Computed values

Calculations on dhcp Al (P63/mmc) (at 3 GPa) with DFT (LDA) yield a frequency of the lowest Γ-point optical mode (negative values denote imaginary frequencies) of 92.63 cm-1.

With DFT-PBEsol, we obtain for monoclinic PbSnSSe (No. 5) an energy relative to the ordered P2/m structure of -5.598 meV per atom.

Calculations on orthorhombic In2GaAs3 (No. 44) with vdW-DF2 yield a volume of 30.5 A^3/atom.

Calculations on cubic Cu4NCl (No. 215) with PBE+U yield a harmonic mean of the directional hole effective masses of 0.982 m0.